ScSF (No. 129) | HSE06 hybrid DFT | directionally averaged hole effective mass (harmonic mean): 0.494 m_0
Pb3SnSeSTe2 (Pm), 2 + 2 superlattice | DFT (PBEsol) (remark: doubtful: the gap is so narrow that the bands may be inverted) | directionally averaged hole effective mass (harmonic mean): 0.108 m_0
Sr6SeTeS4 (C2) | DFT (PBEsol) | directionally averaged hole effective mass (harmonic mean): 0.499 m_0
ordered Sr0.5Ca0.5O (No. 164), superlattice, 3/3 stacking | MVS | directionally averaged hole effective mass (harmonic mean): 1.169 m_0
MgYCuP2 (P3m1) | r2SCAN meta-GGA | directionally averaged hole effective mass (harmonic mean): 0.280 m_0 | Hill shear modulus: 52.20 GPa | modulus of elasticity (Hill average): 129.9 GPa | elastic constant C11: 181.9 GPa | elastic constant C12: 53.01 GPa | elastic constant C13: 51.75 GPa
LiTaFeSn (F-43m) | HLE16 | directionally averaged hole effective mass (harmonic mean): 1.103 m_0
ordered Mg2Zn0.5Hg0.5As2 (No. 156), superlattice, 1/1 stacking | r2SCAN+D3(BJ) | directionally averaged hole effective mass (harmonic mean): 0.308 m_0 | median optical excitation energy: 3.628 eV
GdLuO3 (No. 164), superlattice, 2/2 stacking | MVS | directionally averaged hole effective mass (harmonic mean): 1.017 m_0 | largest single-site spin moment (m_max): 6.749 μ_B
BaSrMg2O8 (C2), 1 + 1 superlattice | r2SCAN meta-GGA | directionally averaged hole effective mass (harmonic mean): 2.086 m_0
ordered CuCNSe0.5S0.5 (No. 156), superlattice, 1/1 stacking | r2SCAN-L | directionally averaged hole effective mass (harmonic mean): 0.681 m_0
CuCNS (P63mc) | r2SCAN meta-GGA | directionally averaged hole effective mass (harmonic mean): 0.790 m_0
ordered In0.75Ga0.25Se0.5S0.5 (No. 6) | DFT (PBEsol) | directionally averaged hole effective mass (harmonic mean): 0.378 m_0
ordered K0.5Rb0.5CuC2 (No. 123), superlattice, 2/2 stacking | r2SCAN meta-GGA | directionally averaged hole effective mass (harmonic mean): 1.009 m_0
zinc carbodiimide (No. 166) | DFT-LDA (remark: doubtful) | directionally averaged hole effective mass (harmonic mean): 0.855 m_0
B2AsP (P-4m2), 4 + 4 superlattice | DFT (PBEsol) | directionally averaged hole effective mass (harmonic mean): 0.274 m_0 | median optical excitation energy: 5.743 eV
ordered CaSi0.5Ge0.5O3 (No. 166), superlattice, 2/2 stacking | r2SCAN meta-GGA | directionally averaged hole effective mass (harmonic mean): 0.921 m_0
CaMg2Sb2 (No. 139) | r2SCAN meta-GGA (remark: doubtful: the gap is so narrow that the bands may be inverted) | directionally averaged hole effective mass (harmonic mean): 0.294 m_0
beta-cristobalite SiO2 (I-42d) | LAK | directionally averaged hole effective mass (harmonic mean): 2.681 m_0
CaSnO3 (Cmcm) | TPSS (remark: doubtful) | directionally averaged hole effective mass (harmonic mean): 1.240 m_0
ordered ZnTe0.25S0.25Se0.5 (No. 82), superlattice, 1/1 stacking | r2SCAN meta-GGA | directionally averaged hole effective mass (harmonic mean): 0.292 m_0
Li3AgH4Se4 (No. 3) | HSEsol | directionally averaged hole effective mass (harmonic mean): 0.697 m_0
Sr2SiGeO6 (Pmma), 2 + 2 superlattice | SCAN | directionally averaged hole effective mass (harmonic mean): 1.127 m_0 | median optical excitation energy: 11.24 eV
CsKCAs2 (C2/m), 2 + 2 superlattice | HSE06 hybrid DFT | directionally averaged hole effective mass (harmonic mean): 1.076 m_0
CdSiP2 (I-42d) | HSE06 hybrid DFT | directionally averaged hole effective mass (harmonic mean): 0.304 m_0; vs experiment: hole mass 0.7 m_e (chalcopyrite)